formula & symmetry & case & functional & ionization energy [eV] \\
\hline
Cd5S3SeTe & Imm2 & (010) face, 4.3 Å thick & PBEsol & 5.26 \\